formula & symmetry & case & method & electron affinity (EA) [eV] & lab value \\
\hline
AgC$_4$N$_3$ (silver(I) tricyanomethanide) & No. 46 & sheet, 1 layer & HLE16 & 3.70 & - \\
RbH$_2$OF & No. 62 & (010) surface, 6.2 Å film & vdW-DF3-opt2 & 1.73 & - \\
CuSbS2 & C2/c & (001) surface, 5.3 Å film & GGA-PBEsol & 4.46 & CuSbS2 (phase not stated): electron affinity 3.43 eV (measured ionisation energy minus 300 K indirect gap, XPS and optical absorption) \\
TaAlN$_2$ & No. 156 & (11$\bar{2}$0) surface, 4.7 Å film & r²SCAN & 3.16 & - \\
KRhSe$_2$ & No. 164 & (10$\bar{1}$0) surface, 16.5 Å film & LAK & 2.50 & - \\
Ba$_2$Zn$_2$O$_2$SeTe & No. 156 & (11$\bar{2}$0) surface, 6.3 Å film & GGA-PBEsol & 2.21 & - \\
YS$_2$ (yttrium disulfide) & No. 14 & (001) surface, 11.6 Å film & r²SCAN & 3.97 & - \\
Mg$_2$CdZn$_2$Se$_5$ & No. 119 & (100) surface, 8.2 Å film & r2SCAN-L & 3.70 & - \\
CaBi$_2$O$_4$ & No. 43 & (010) surface, 11.9 Å film & DFT-LDA & 2.45 & - \\
Ba$_2$Zr$_3$O$_8$ & No. 12 & (110) surface, 17.2 Å film & r2SCAN+rVV10 & 1.11 & - \\
RbKZn$_2$P$_2$ & No. 164 & (11$\bar{2}$0) surface, 6.1 Å film & HSE12 & 2.29 & - \\
InGaNSb & No. 31 & (100) surface, 11.5 Å film & r²SCAN & 4.30 & - \\